Computed values

crystal & symmetry & case & experimental value & method & remark & result \\
\hline
TiWB (titanium tungsten boride) & Cmcm & (1 3 1) surface plane & - & r2SCAN & - & surface energy 3.37 J/m² \\
Pt9Ag17Ge (platinum silver germanide) & R3m & - & - & r2SCAN & - & net magnetic moment 0.00 μB per atom \\
raspite (PbWO4) & - & (1 0 0) surface plane & - & r2SCAN & - & surface energy 0.29 J/m² \\
HfTiCN (10-14) & R3m & - & - & the study of adsorption in BEEF-vdW (on RPBE's structures) & - & spread of the adsorption energy of H over BEEF-vdW's ensemble 0.11 eV; spread of the adsorption energy of OH over BEEF-vdW's ensemble 0.34 eV; spread of the adsorption energy of H less that of OH over BEEF-vdW's ensemble 0.40 eV \\
MgP2 (magnesium phosphide) & C2/c & (1 1 0) surface plane & - & r2SCAN & - & surface energy 0.73 J/m² \\
Ba2MoO4 (barium molybdenum oxide) & I4/mmm & - & - & r²SCAN+rVV10 & - & net magnetic moment 0.00 μB per atom \\
YNi2P2 (yttrium nickel phosphide) & I4/mmm & (1 0 3) surface plane & - & RPBE & on (103), next to Ni, P and Y & energy of N2's fragments side by side in RPBE 1.03 eV \\
Pb5HfTi4O15 (lead hafnium titanium oxide) & Cm & - & - & HSE06 & - & calculated band gap with spin-orbit coupling 3.14 eV \\
LaPdSbO6 & P312 & - & - & r2SCAN & - & formation energy -1.91 eV per atom \\
Pt3VC32S16F48 & P-1 & - & - & r²SCAN+D4 & the magnetic order is undecided & largest atomic moment 1.23 μB; magnetisation 0.01 T \\
Sc3AlO6 (scandium aluminum oxide) & R-3 & - & - & HSE06 & - & calculated least direct gap 6.34 eV \\
NiGa7Si8O28 & P1 & - & - & r2SCAN & - & net magnetic moment 0.00 μB per atom \\
RbTmBr4 (rubidium thulium bromide) & C2/c & - & - & HSE06 & 4f levels left out & calculated least direct gap 5.44 eV \\
NaLuTi2O6 (sodium lutetium titanium oxide) & Pmn21 & - & - & r2SCAN & - & shear modulus 88 GPa; Young's modulus 227 GPa \\
GeSb2Se4 (0001) & R-3m & - & - & r²SCAN+D4 & - & ionization potential 5.43 eV \\
spinel Ni2GeO4 & - & - & bulk modulus = 203 GPa & r²SCAN+U, Reuss's bound at 300 K & - & Reuss bulk modulus at 300 K by r2SCAN+U 200.2 GPa \\